Crystal & Symmetry & Functional & Density [g cm⁻³] & Energy above the convex hull of competing phases [meV/atom] & Cohesive energy per atom [eV atom⁻¹] \\
\hline
PbHf2O5 & Amm2, no. 38 & PBE & 9.23 & 55 & 6.74 \\
half-Heusler TaRuSb & - & PBE & 11.32 & -107 & 6.22 \\